First-principles data

With one-shot HSE06 on r²SCAN+rVV10 orbitals and geometries, we obtain for a T-phase (P42/nmc) HfO2 (001) film with 4 layers of metal ions and vacuum on both sides (indexed on a 3.6 × 3.6 × 5.2 Å cell, with 2 × (O replaced by 2 F) on each face per 25 Å² cell) (remark: not checked against measurements; the film left that phase as it relaxed, and what it became depends on the search) an excess energy per surface area (mean of both faces, relative to the crystal and free HF and H2O at 0 K) of -1.437 J/m² and an energy relative to the bulk monoclinic (P21/c) phase and free HF and H2O at 0 K of -414.4 meV per cation.